Within rev-vdW-DF2//r2SCAN+rVV10, the reaction [C4H4S]* + Mo(CO)6 → [C4H4S]Mo(CO)5* + CO at a full inhibitor layer of thiophene (bound by thiophene → C4H4S*; 2.7 per nm²) on clean W(110) (1.48 nm² of surface per supercell) (remark: not checked against measurements; the top may be a constrained point on the way into the layer) is found to have a ΔE‡ relative to the separated reactants of 0.32 eV.
Within rev-vdW-DF2//r2SCAN+rVV10, the reaction MoOF4 → MoOF3* + F* at a full inhibitor layer of aniline (bound by aniline → C6H6N* + ½ H2; 2.6 per nm²) on clean Mo(110) (1.54 nm² of surface per supercell) (remark: not checked against measurements; the inhibitors move aside, over an unknown barrier; the top may be a constrained point on the way into the layer) is found to have a ΔE‡ relative to the separated reactants of -0.13 eV.
The reaction WF6 → WF5* + F* at a full inhibitor layer of aniline (bound by aniline → C6H6N* + ½ H2; 4.5 per nm²), less one molecule per cell, on clean TiN(100) (1.78 nm² of surface per supercell) was studied in r2SCAN+rVV10 (remark: not checked against measurements; the top may be a constrained point on the way into the layer), where its ΔE‡ relative to the separated reactants equals -0.53 eV and its inhibitor-induced shift in transition-state energy (inhibited minus uninhibited surface, each at its best site) equals 2.59 eV.
Within HSE06-D3(BJ)//r2SCAN+rVV10, the reaction O-H* + Mo(NtBu)2(NMe2)2 → O-Mo(NtBu)2(NMe2)* + HNMe2 (Mo(NtBu)2(NMe2)2 = bis(tert-butylimido)bis(dimethylamido)molybdenum) at a full inhibitor layer of butylphosphonic acid (bound by BuPO3H2 + OH* → PC4H10O3* + H2O; 5.4 per nm²) on amorphous Al2O3 with 7.2 OH per 100 Å² of surface (1.11 nm² of surface per supercell) (remark: not checked against measurements; from a constrained structure, not a true saddle; one patch of a glass that a learned potential made; the reference layer relaxed to a lower form; the slab has a lower form) is found to have a ΔE‡ relative to the separated reactants of 17.63 eV and an inhibitor-induced shift in transition-state energy (inhibited minus uninhibited surface, each at its best site) of 18.83 eV.